Simulation summary

NbAl3 (space group Pmm2, orthorhombic) was studied in HSE (remark: doubtful: it includes the strain energy of another functional's geometry), where its relative energy vs. the Pm-3m polymorph equals 19.03 meV per atom.
Within HSE12, LaSb (space group P4/mmm, tetragonal) (remark: doubtful: it includes the strain energy of another functional's geometry) is found to have a relative energy vs. the Pm-3m polymorph of -36.40 meV per atom.